Calculations on O on As's site next to Sn on Ga's site in zinc-blende GaAs in F-43m (charge +1, spin 1/2, about C3v symmetry, nucleus: As with 4 Ga at 2.45 to 2.46 Å, 6.26 Å from the atom with the most spin, mean of 3 alike) with PBEsol on HSE06 geometries (remark: this charge is never the stable one) yield a ⁷⁵As nuclear quadrupole coupling constant of 7.25 MHz and a net spin within the atom's Voronoi cell of 0.022 electrons.